Simulation summary

Compound, Space group, Case, Functional, Remark, Isotropic hf interaction constant a of ⁶⁹Ga [MHz], Axial hyperfine coupling constant b of ⁶⁹Ga (with A∥ = a + 2b) [MHz]
wurtzite GaN, P63mc, "N on Ga's site, charge +1, spin 1/2, about C3v symmetry, nucleus: Ga with 4 N at 1.91 to 2.04 Å, 2.91 Å from the atom with the most spin, mean of 3 alike", r2SCAN on HSE06 geometries, the isotropic part lacks core polarization; in a test radical the isotropic part was over 25% off the all-electron value, 75.4, 8.67
InGaZnO4, P2/m, "Ag on Ga's site, Ga and Zn ordered in rows, charge -1, spin 1/2, about Cs symmetry, nucleus: Ga with 5 O at 1.90 to 1.97 Å, 3.08 Å from the atom with the most spin", r2SCAN on HSE06 geometries, the isotropic part lacks core polarization; in a test radical the isotropic part was over 25% off the all-electron value, -33.9, 0.47
β-Ga₂O₃, -, "V_O-C_O pair, charge +1, spin 1/2, on the O site with 3 Ga at a mean 1.91 Å and the O site with 4 Ga at a mean 2.01 Å, about Cs symmetry, nucleus: Ga with 4 O at 1.88 to 2.17 Å and 1 C at 1.91 Å, 1.91 Å from the atom with the most spin, mean of 2 alike", PBEsol on HSE06 geometries, this charge is never the stable one; the isotropic part lacks core polarization, -189, 3.68